First-principles data

Q: What does DFT-r2SCAN give for Sc2YS3 [P-3m1, #164]?
A: The net moment is 0.0 μB/atom.

Q: What does PBE0 give for Bi2BaO6 [P-31m, #162]?
A: The computed least direct gap is 3.72 eV, the computed band gap with spin-orbit coupling is 3.71 eV, the density is 6.94 g/cm³ and the energy above competing phases is -11 meV/atom.
Measurements on it find a band gap of 1.93 eV (PbSb2O6 type) and an optical gap of 1.93 eV (diffuse reflectance).

Q: What does DFT-HSE06 give for MoIn2O6 [P42/mnm, #136]?
A: The lattice thermal conductivity along a at 300 K by the Boltzmann equation in HSE06 is 6.02 W/(m K), the lattice thermal conductivity along b at 300 K by the Boltzmann equation in HSE06 is 6.02 W/(m K), the lattice thermal conductivity along c at 300 K by the Boltzmann equation in HSE06 is 5.56 W/(m K), the free path beyond which half of the heat is carried at 300 K by the Boltzmann equation in HSE06 is 14.2 nm, the mean lattice thermal conductivity with one isotope of each element at 300 K by the Boltzmann equation in HSE06 is 5.89 W/(m K) and the share of the heat-carrying phonons' scattering that is by four-phonon collisions at 300 K by the Boltzmann equation in HSE06 is 9.9 %.

Q: What does DFT-r2SCAN give for the silver metagermanate(001) surface [P212121, #19]?
A: The surface energy is 0.8 J/m2.

Q: What does DFT-r2SCAN give for the Fe5YB2(100) surface [Immm, #71]?
A: The work function is 3.8 eV.

Q: What does fully quasi-harmonic phonons in HSE06 (with r²SCAN's k-mesh correction) give for wolframite-type scandium tantalate?
A: The mean linear thermal expansion at 300 K in the full quasi-harmonic approximation by HSE06 is 4.3 10⁻⁶/K.

Task: estimate the DFT-r2SCAN result for chalcopyrite silver gallium telluride (gap: HSE06, wavelength: 440, thickness: 500).
Answer: computed Kane energy of the transition across the least direct gap 3.29 eV

Q: What does DD-r²SCANH with spin-orbit coupling give for CuInSnS4 [Imma]?
A: The excess of the least direct gap over the band gap by DD-r2SCANH is 0.15 eV.

Q: What does Eliashberg theory (on r²SCAN's linear response, with PBEsol's spin-orbit correction) give for Ta3NbW [C2/m]?
A: The coherence length without defects is 64 nm, the product of λ and the phonons' mean square energy in r2SCAN, with any correction for spin-orbit coupling is 210 meV² and the logarithmic mean energy of the phonons that couple in r2SCAN, with any correction for spin-orbit coupling is 14.2 meV.

Task: estimate the the bands' velocities (r²SCAN, with PBEsol's spin-orbit correction) result for B2 OsHf.
Answer: plasma energy in r2SCAN, with any correction for spin-orbit coupling 3.71 eV

Q: What does DFT-HSE06 give for strontium scandate [Pnma, #62]?
A: The computed band gap is 5.2 eV.

Task: estimate the DFT-r2SCAN result for GaCoHf [P-62m, #189].
Answer: shear modulus 80 GPa and Young's modulus 205 GPa

Q: What does r²SCAN+rVV10 give for the (011) surface of Mg4CoNi2C5 [P-1] (remark: may be polar)?
A: The surface energy is 1.2 J/m2.

Q: What does G0W0 with spin-orbit coupling give for GaMg2SbN4 [Pmn21, #31]?
A: The computed band gap is 3.0 eV.

Task: estimate the DFT-r2SCAN result for BiNbTi2 [P42/mmc, #131].
Answer: Fermi velocity 2.93 10⁵ m/s, plasma frequency along a 3.00 eV, plasma frequency along b 3.00 eV and plasma frequency along c 2.75 eV

Q: What does HSE06, with r²SCAN's spin-orbit correction give for YPtBr [P-3m1] (wavelength: 530, thickness: 600, diameter: 10, bias: 0.5, gap: HSE06, bands: semilocal)?
A: The computed band gap in the photodiode is 1.10 eV.

Task: estimate the DFT-HSE06 result for TaScSm2O7 [Imma, #74] (remark: 4f moments left out).
Answer: net moment 0.0 μB/atom

Q: What does r²SCAN+rVV10 give for GaMg2AgSe4 [I-42m, #121]?
A: The lattice thermal conductivity in its best direction at 300 K by the Boltzmann equation in r2SCAN is 2.44 W/(m K).

Task: estimate the r²SCAN+rVV10 result for AlSiS [R-3m, #166].
Answer: energy of formation -0.7 eV/atom

Q: What does DFT-r2SCAN give for Th2N2Se [P-3m1, #164]?
A: The energy of formation is -2.2 eV/atom.

Q: What does r²SCAN+rVV10 give for InMg2CuS4 [Pmn21, #31]?
A: The volume is 22 Å³/atom.

Q: What does DFT-r2SCAN give for the (10-10) surface plane of SNAS (NbAl3Sr3Si2O14)?
A: The surface energy is 1.2 J/m2.

Q: What does a thermal average over PBEsol's bands (fitted to HSE06's, with spin-orbit coupling) give for Mg2BaP2 [P-3m1, #164]?
A: The holes' conductivity mass on HSE06's bands is 0.728 mₑ.

Task: estimate the DFT-r2SCAN result for Pt6LaB2 [P6/mmm, #191].
Answer: volume 17 Å³/atom